Calculated properties

PBEsol predicts that cubic perovskite TiBaO<sub>3</sub> has an effective mass of electrons of 0.56 m_e. Measurements on TiBaO3 (P4mm) find an electron mass of 6.5 m_e (n-type). LDA predicts that ordered ZnS<sub>0.5</sub>Se<sub>0.5</sub> [P3m1, No. 156] (biaxial ε<sub>∥</sub> = -1.6%, (0001) plane) has an effective mass of electrons of 0.13 m_e. AM05 predicts that SnGeBi<sub>2</sub>Te<sub>5</sub> [R3m, No. 160] (remark: doubtful: the gap is so narrow that the bands may be inverted) has an effective mass of electrons of 0.18 m_e. PBEsol gives ordered Zr<sub>0.5</sub>Hf<sub>0.5</sub>O<sub>2</sub> [P4/mmm, No. 123] (remark: doubtful) an effective mass of electrons of 0.87 m_e. PBE gives Sr2HfTiO6 [P4/mmm] (+3% biaxial strain in the (110) plane) an effective mass of electrons of 0.72 m_e. PBEsol predicts that monoclinic ZrO<sub>2</sub> [P2<sub>1</sub>/c, No. 14] (biaxial ε<sub>∥</sub> = -1.6%, (010) plane) (remark: doubtful) has an effective mass of electrons of 1.22 m_e. PBEsol gives ordered Cd<sub>0.2</sub>Zn<sub>0.8</sub>O [I-4m2, No. 119] (remark: doubtful: the gap is so narrow that the bands may be inverted) an effective mass of electrons of 0.06 m_e. PBE gives Na<sub>2</sub>O [Pnma, No. 62] (uniaxial [100] strain of +1%) an effective mass of electrons of 0.30 m_e. PBE predicts that GaAs [F-43m, No. 216] (with the lattice vectors of GaP) has an effective mass of electrons of 0.06 m_e. Experimentally, unstrained GaAs (F-43m) has an electron mass of 0.067 m_e (bulk). r2SCAN gives NbBiSn<sub>2</sub>O<sub>6</sub> [Amm2, No. 38] (remark: doubtful) an effective mass of electrons of 1.36 m_e. r2SCAN predicts that ordered Ga<sub>1.5</sub>Al<sub>0.5</sub>BN<sub>3</sub> [Cm, No. 8] (at a pressure of 2.5 GPa) has an effective mass of electrons of 0.31 m_e. PBEsol gives Al<sub>6</sub>GaP<sub>7</sub> [R3m, No. 160] (with the lattice vectors of GaAl<sub>6</sub>As<sub>7</sub>) an effective mass of electrons of 0.13 m_e. r2SCAN gives Hf<sub>2</sub>PbBaO<sub>6</sub> [P4/mmm, No. 123] (biaxial ε<sub>∥</sub> = -2.4%, (001) plane) an effective mass of electrons of 0.63 m_e. PBEsol predicts that NbScPb<sub>2</sub>O<sub>6</sub> [Amm2, No. 38] (remark: doubtful) has an effective mass of electrons of 0.98 m_e. GFN1-xTB (tight binding) gives columbite TiO<sub>2</sub> (ε = +1% along [001], all other strain components zero) (remark: doubtful) an effective mass of electrons of 3.98 m_e. In the lab, unstrained TiO2 (anatase, I41/amd) shows an electron mass of 1 m_e (single crystal). PW91 predicts that AlYN<sub>2</sub> [P3m1, No. 156] has an effective mass of electrons of 0.26 m_e.